DFT results

When gaseous CoCp(CO)(NCMe) (name: (acetonitrile)(carbonyl)(cyclopentadienyl)cobalt) is calculated with ωB97M-V//ωB97X-D3(BJ) (remark: a ground state's spin is unsure), the cation relaxation energy (E_relaxed − E_neutral geometry) is -0.24 eV.